r2SCAN's bands fitted to HSE06's (with spin-orbit coupling) predicts that half-Heusler VCoSn [F-43m] (temperature: 300, bands: hse06, carriers: holes, doping: 19) has a bandgap of the input band structure (HSE06 with SOC) of 1.31 eV. DFT (r2SCAN) predicts that MgSi₂C₂ [#166] has a calculated band gap of 0.47 eV. r2SCAN+U predicts that NiAu₂GeO₄ [#10] has a bulk elastic modulus of 174 GPa. r2SCAN+rVV10 predicts that MgAlSbTe [#160] has a shear modulus of 21 GPa and a Young's modulus of 54 GPa.